[transition-state theory on r2SCAN+rVV10] (101) surface of α-cristobalite SiO2 with 4.9 single Si-OH groups per nm², reaction O-[C3H9Si]* + MoCl5 → O-MoCl4* + [C3H9Si]Cl at a full inhibitor layer of (dimethylamino)trimethylsilane (bound by SiMe3(NMe2) + H* → SiC3H9* + C2H7N; 2.5 per nm²), less one molecule per cell,, 10 Pa gas pressure, 1.63 nm² cell (remark: not checked against measurements; an unconfirmed saddle; with estimated vibrations): log10 of the net rate per site in s⁻¹, ignoring competing reactions (250 °C) = -20.3, log10 of the net rate per site in s⁻¹, ignoring competing reactions (400 °C) = -16.2, log10 of the net rate per site in s⁻¹, ignoring competing reactions (550 °C) = -13.6